Calculated properties

Mn<sub>4</sub>Pd<sub>5</sub>Ag in Pmmm, No. 47; r²SCAN; C<sub>11</sub>: 219 GPa; C<sub>12</sub>: 124 GPa; C<sub>13</sub>: 73.8 GPa; C<sub>22</sub>: 194 GPa; C<sub>23</sub>: 127 GPa; C<sub>33</sub>: 207 GPa
C<sub>4</sub>H<sub>16</sub>Fe<sub>3</sub>N<sub>4</sub>Se<sub>4</sub> in C2/c, No. 15; r²SCAN+rVV10; C<sub>11</sub>: 37.7 GPa; C<sub>12</sub>: 16.5 GPa; C<sub>13</sub>: 18.0 GPa; C<sub>22</sub>: 29.6 GPa; C<sub>23</sub>: 11.1 GPa; C<sub>33</sub>: 47.3 GPa
MnTa2Se6 in C2/m; r²SCAN+rVV10; C<sub>44</sub>: 44.7 GPa; C<sub>55</sub>: 27.2 GPa; C<sub>66</sub>: 19.0 GPa; C<sub>15</sub>: 6.4 GPa; C<sub>25</sub>: 1.5 GPa; C<sub>35</sub>: 22.5 GPa
Sc<sub>4</sub>TiZn<sub>5</sub> in P4/mmm, No. 123; r²SCAN; C<sub>11</sub>: 120 GPa; C<sub>12</sub>: 72.6 GPa; C<sub>13</sub>: 69.2 GPa; C<sub>33</sub>: 125 GPa; C<sub>44</sub>: 78.8 GPa; C<sub>66</sub>: 83.0 GPa
Ti6FePd in C2/m; r²SCAN; C<sub>11</sub>: 216 GPa; C<sub>12</sub>: 94.2 GPa; C<sub>13</sub>: 106 GPa; C<sub>22</sub>: 210 GPa; C<sub>23</sub>: 95.5 GPa; C<sub>33</sub>: 182 GPa
Rh<sub>3</sub>Pt<sub>4</sub>Zn<sub>2</sub> in C2/m, No. 12; r²SCAN; C<sub>44</sub>: 115 GPa; C<sub>55</sub>: 72.1 GPa; C<sub>66</sub>: 112 GPa; C<sub>15</sub>: 10.8 GPa; C<sub>25</sub>: 3.7 GPa; C<sub>35</sub>: -23.0 GPa
Y<sub>3</sub>In<sub>4</sub> in R-3, No. 148; r²SCAN; C<sub>11</sub>: 99.7 GPa; C<sub>12</sub>: 47.1 GPa; C<sub>13</sub>: 31.7 GPa; C<sub>33</sub>: 127 GPa; C<sub>44</sub>: 11.9 GPa; C<sub>14</sub>: -2.3 GPa
Sr<sub>2</sub>Ga<sub>2</sub>SiO<sub>7</sub> in P2<sub>1</sub>, No. 4; r²SCAN; C<sub>46</sub>: -0.2 GPa
CaAu<sub>2</sub> in Imma, No. 74; r²SCAN; C<sub>44</sub>: 15.1 GPa; C<sub>55</sub>: 16.5 GPa; C<sub>66</sub>: 18.8 GPa
NiCu in Cm; r²SCAN; C<sub>44</sub>: 64.0 GPa; C<sub>55</sub>: 90.2 GPa; C<sub>66</sub>: 61.8 GPa; C<sub>15</sub>: -29.3 GPa; C<sub>25</sub>: 19.5 GPa; C<sub>35</sub>: 12.7 GPa
WMo<sub>2</sub>Si<sub>6</sub> in C222, No. 21; r²SCAN; C<sub>11</sub>: 448 GPa; C<sub>12</sub>: 79.3 GPa; C<sub>13</sub>: 138 GPa; C<sub>22</sub>: 452 GPa; C<sub>23</sub>: 134 GPa; C<sub>33</sub>: 451 GPa
olivine NiPO₄; r²SCAN+U; C<sub>44</sub>: 45.4 GPa; C<sub>55</sub>: 57.7 GPa; C<sub>66</sub>: 62.1 GPa
Sc<sub>4</sub>BiSb<sub>2</sub>Se in P2/m, No. 10; r²SCAN; C<sub>44</sub>: 55.6 GPa; C<sub>55</sub>: 56.2 GPa; C<sub>66</sub>: 43.5 GPa; C<sub>15</sub>: -16.8 GPa; C<sub>25</sub>: 16.3 GPa; C<sub>35</sub>: 0.0 GPa
Sr<sub>2</sub>SiN<sub>2</sub> in Cmce, No. 64; r²SCAN; C<sub>11</sub>: 115 GPa; C<sub>12</sub>: 44.6 GPa; C<sub>13</sub>: 24.2 GPa; C<sub>22</sub>: 153 GPa; C<sub>23</sub>: 53.2 GPa; C<sub>33</sub>: 134 GPa
Gd<sub>3</sub>AlO in Pm-3m, No. 221; r²SCAN; C<sub>11</sub>: 158 GPa; C<sub>12</sub>: 48.2 GPa; C<sub>44</sub>: 49.3 GPa
ScSe<sub>2</sub> in P-1, No. 2; r²SCAN+rVV10; C<sub>44</sub>: 26.1 GPa; C<sub>55</sub>: 28.7 GPa; C<sub>66</sub>: 14.6 GPa; C<sub>14</sub>: 4.2 GPa; C<sub>15</sub>: 6.8 GPa; C<sub>16</sub>: -1.2 GPa
Sr<sub>8</sub>RhAu<sub>2</sub> in C2/m, No. 12; r²SCAN; C<sub>44</sub>: 7.7 GPa; C<sub>55</sub>: 14.1 GPa; C<sub>66</sub>: 11.4 GPa; C<sub>15</sub>: -3.2 GPa; C<sub>25</sub>: 1.4 GPa; C<sub>35</sub>: 1.1 GPa
ScHf<sub>5</sub>P<sub>6</sub> in C2/m, No. 12; r²SCAN; C<sub>46</sub>: 45.3 GPa
AgRuTeO<sub>6</sub> in P-31c, No. 163; r²SCAN; C<sub>11</sub>: 236 GPa; C<sub>12</sub>: 125 GPa; C<sub>13</sub>: 42.8 GPa; C<sub>33</sub>: 67.0 GPa; C<sub>44</sub>: 14.5 GPa; C<sub>15</sub>: -0.3 GPa
CaIrO<sub>3</sub> in P6<sub>3</sub>22, No. 182; r²SCAN; C<sub>11</sub>: 141 GPa; C<sub>12</sub>: 90.3 GPa; C<sub>13</sub>: 80.1 GPa; C<sub>33</sub>: 292 GPa; C<sub>44</sub>: 57.8 GPa
InF<sub>4</sub> in C2/m, No. 12; r²SCAN+rVV10; C<sub>11</sub>: 86.4 GPa; C<sub>12</sub>: 60.5 GPa; C<sub>13</sub>: 13.3 GPa; C<sub>22</sub>: 85.0 GPa; C<sub>23</sub>: 12.9 GPa; C<sub>33</sub>: 5.6 GPa
TaCoIrPt in Pmmm; r²SCAN; C<sub>11</sub>: 403 GPa; C<sub>12</sub>: 205 GPa; C<sub>13</sub>: 205 GPa; C<sub>22</sub>: 471 GPa; C<sub>23</sub>: 188 GPa; C<sub>33</sub>: 413 GPa
ScTe in P-6m2, No. 187; r²SCAN+rVV10; C<sub>11</sub>: 110 GPa; C<sub>12</sub>: 38.3 GPa; C<sub>13</sub>: 40.4 GPa; C<sub>33</sub>: 167 GPa; C<sub>44</sub>: 55.7 GPa
NaOH·H<sub>2</sub>O in Pbca, No. 61; r²SCAN+rVV10; C<sub>11</sub>: 50.2 GPa; C<sub>12</sub>: 9.4 GPa; C<sub>13</sub>: 29.5 GPa; C<sub>22</sub>: 48.0 GPa; C<sub>23</sub>: 14.5 GPa; C<sub>33</sub>: 75.3 GPa
CsMnGa<sub>2</sub>(PO<sub>4</sub>)<sub>3</sub>·2H<sub>2</sub>O in C2/c, No. 15; r²SCAN+U; C<sub>44</sub>: 32.3 GPa; C<sub>55</sub>: 43.3 GPa; C<sub>66</sub>: 28.5 GPa; C<sub>15</sub>: -23.0 GPa; C<sub>25</sub>: 2.5 GPa; C<sub>35</sub>: -7.3 GPa
Np<sub>2</sub>Cl<sub>8</sub>F in P-1, No. 2; r²SCAN+rVV10; C<sub>24</sub>: -2.3 GPa; C<sub>25</sub>: -4.0 GPa; C<sub>26</sub>: 4.7 GPa; C<sub>34</sub>: -9.7 GPa; C<sub>35</sub>: -11.4 GPa; C<sub>36</sub>: 4.9 GPa
Rb<sub>4</sub>Nb<sub>2</sub>OS<sub>10</sub> in Pca2<sub>1</sub>, No. 29; r²SCAN+rVV10; C<sub>44</sub>: 8.6 GPa; C<sub>55</sub>: 9.8 GPa; C<sub>66</sub>: 10.9 GPa
Ca2Sn3Bi3 in P-62m; r²SCAN+rVV10; C<sub>11</sub>: 67.9 GPa; C<sub>12</sub>: 30.7 GPa; C<sub>13</sub>: 19.8 GPa; C<sub>33</sub>: 86.9 GPa; C<sub>44</sub>: 21.8 GPa
BaSrCa<sub>2</sub>Se<sub>4</sub> in P2/m, No. 10; r²SCAN+rVV10; C<sub>44</sub>: 38.9 GPa; C<sub>55</sub>: 39.0 GPa; C<sub>66</sub>: 29.7 GPa; C<sub>15</sub>: -10.7 GPa; C<sub>25</sub>: 10.8 GPa; C<sub>35</sub>: 0.1 GPa
KCuPuS3 in Cmcm; r²SCAN; C<sub>11</sub>: 99.3 GPa; C<sub>12</sub>: 17.7 GPa; C<sub>13</sub>: 13.8 GPa; C<sub>22</sub>: 39.0 GPa; C<sub>23</sub>: 14.9 GPa; C<sub>33</sub>: 114 GPa
Ga2AlTe3 in C2/m; r²SCAN+rVV10; C<sub>44</sub>: 11.9 GPa; C<sub>55</sub>: 12.6 GPa; C<sub>66</sub>: 17.6 GPa; C<sub>15</sub>: 7.0 GPa; C<sub>25</sub>: 5.7 GPa; C<sub>35</sub>: 9.9 GPa
BaMgSnAs2 in Cmc21; r²SCAN+rVV10; C<sub>11</sub>: 77.9 GPa; C<sub>12</sub>: 23.8 GPa; C<sub>13</sub>: 17.9 GPa; C<sub>22</sub>: 47.5 GPa; C<sub>23</sub>: 34.0 GPa; C<sub>33</sub>: 74.8 GPa